Computed values

NaAgIn4Pb in P4/nmm, No. 129 by r2SCAN+rVV10 → density 7.53 g/cc, ΔE vs. competing phases 19 meV per atom, cohesion energy 2.67 eV/atom, density of states at the Fermi level 0.36 per eV per atom
Li3La in Cmcm by r2SCAN → density 2.61 g/cc, cohesion energy 2.05 eV/atom
SbAsO4 in P21/c by r2SCAN → density 5.17 g/cc, cohesion energy 4.11 eV/atom
HfSe3 in P2_1/m, No. 11 by r2SCAN+D4 → density 7.21 g/cc, ΔE vs. competing phases -7 meV per atom
K2MoO4 in Pnma, No. 62 by r2SCAN → density 3.01 g/cc, ΔE vs. competing phases 14 meV per atom, cohesion energy 4.94 eV/atom [observed: K2MoO4 (monoclinic, C2/m): density 3.105 g/cm³ (X-ray powder diffraction)]
NiGe2S2 in P2_1/c, No. 14 by r2SCAN → density 5.22 g/cc, ΔE vs. competing phases 57 meV per atom, cohesion energy 3.98 eV/atom, density of states at the Fermi level 0.19 per eV per atom
Li2MgZrO4 in I-4m2, No. 119 by r2SCAN → density 4.05 g/cc, ΔE vs. competing phases 15 meV per atom, cohesion energy 5.69 eV/atom
TlBi in P4/mmm by r2SCAN+rVV10 → density 11.08 g/cc
Cs2KAsF6 in Fm-3m by r2SCAN+rVV10 → density 4.27 g/cc, cohesion energy 3.83 eV/atom
NaTaO3 in R-3c, No. 167 by r2SCAN+rVV10 → density 7.14 g/cc, cohesion energy 6.54 eV/atom [observed: NaTaO3 (perovskite type, Pnma): density 7.119 g/cm³ (X-ray cell volume)]
KNaNiO3 in C2/c, No. 15, ISPIN = 1 by r2SCAN+U → density 3.67 g/cc
Rh2CoIn in Fm-3m, No. 225 by r2SCAN → density 10.75 g/cc, cohesion energy 4.67 eV/atom, density of states at the Fermi level 1.351 per eV per atom
Li2MgSiS4 in Pmn21 by r2SCAN → density 2.00 g/cc, ΔE vs. competing phases -4 meV per atom, cohesion energy 4.01 eV/atom
TlGe2SbSe6 in P1 by r2SCAN+rVV10 → density 5.54 g/cc, ΔE vs. competing phases 31 meV per atom, cohesion energy 3.26 eV/atom
Na3PaTe4 in I-43m by r2SCAN+rVV10 → density 5.58 g/cc, ΔE vs. competing phases 215 meV per atom, cohesion energy 3.44 eV/atom
Li3OF in R-3m, No. 166 by r2SCAN → density 2.14 g/cc, ΔE vs. competing phases 35 meV per atom, cohesion energy 4.10 eV/atom